Computed values

Zn4AgPd5 in P4/mmm
functional: GGA-PBEsol
computed E_gap: 0.00 eV

NiRh3Ru4 in P-6m2, Fe(Rh) (next to 6 Rh and 6 Ru), 8.33% Fe-doped
functional: r²SCAN
remark: doubtful
total spin moment per cell: 7.193 μB

Nb4Ti2N3 in Cm, Sb(Nb) (site 3 of 3), 1 out of 12
functional: HSE
substitution energy E_sub: 3.86 eV

IrTi3O in I4/mcm, neutral V(O), 30-atom simulation cell
functional: HSE
density of states within about 0.4 eV of the Fermi energy: 0.473 states/eV per atom

ZnNi6Mn in P-6m2, neutral Mn(Ni) (site 1 of 2), vs. pure elements, 24 atoms/cell
functional: r²SCAN
remark: doubtful
formation enthalpy: -0.02 eV

RhV2C(11-20) in R3m, film thickness 4.3 Å
functional: BEEF-vdW
WF: 4.40 eV

Nb4V2Mo3 in P-3m1
functional: r2SCAN+SOC
density of states within about 0.2 eV of the Fermi energy: 1.031 states/eV per atom

Ga4Rh2Mg in P42/mnm, neutral V(Ga), vs. pure elements, 28 atoms/cell
functional: LDA
remark: doubtful: it includes the strain energy of another functional's geometry
formation enthalpy: 1.78 eV